DFT results

## RaAgSF (P4/nmm), +3% uniaxial strain along [001]
PBEsol results
hole mass (harmonic mean over directions): 0.656 m_e
energy relative to the unstrained cell: 2.455 meV/atom
uniaxial stress, positive in tension: 1.345 GPa

## Al8C2S7O (Cm), (010) in-plane biaxial strain of +1.5%, no out-of-plane cell relaxation
MS-PBEl results
remark: doubtful
hole mass (harmonic mean over directions): 0.918 m_e

## CaSnAs2O8 (C2/m)
SCAN results
remark: doubtful
hole mass (harmonic mean over directions): 2.123 m_e

## BaSr3O4 (Cmmm)
r2SCAN+rVV10 results
hole mass (harmonic mean over directions): 1.234 m_e

## C4H4N6S2 (C2/c), P = 8 GPa
vdW-DF2 results
remark: doubtful
hole mass (harmonic mean over directions): 2.080 m_e

## 1T-HfSe2
r2SCAN+D3(BJ) results
hole mass (harmonic mean over directions): 0.326 m_e

## RbPbBr3 (Pnma), using the CsPbBr3 cell parameters
SCAN results
hole mass (harmonic mean over directions): 1.873 m_e

## MgSn5O6 (P4mm), biaxially strained by +2% in the (001) plane
rev-vdW-DF2 results
hole mass (harmonic mean over directions): 1.480 m_e
energy relative to the unstrained cell: 6.766 meV/atom
mean in-plane stress, positive in tension: 3.065 GPa

## CdH2 (Pbcn)
vdW-DF3-opt2 results
hole mass (harmonic mean over directions): 0.417 m_e

## Tl2TaSCl5 (I4mm)
PBEsol results
hole mass (harmonic mean over directions): 0.675 m_e

## H2TeAsF5 (P21)
r2SCAN+D3(BJ) results
remark: doubtful
hole mass (harmonic mean over directions): 2.408 m_e

## Ag2HfTeO6 (R3)
MGGAC results
remark: doubtful
hole mass (harmonic mean over directions): 2.557 m_e

## Ga8AsP3Sb4 (C2), using the Al8AsP3Sb4 cell parameters
r²SCAN results
hole mass (harmonic mean over directions): 0.131 m_e

## C8H12S4 (P-1), P = 1.5 GPa
LDA results
hole mass (harmonic mean over directions): 1.951 m_e

## C14H8S6 (P2_1/c), P = 1 GPa
PBEsol+D3(BJ) results
hole mass (harmonic mean over directions): 2.080 m_e

## O (C2/m), P = 6 GPa
PBEsol+D3(BJ) results
remark: doubtful
hole mass (harmonic mean over directions): 1.988 m_e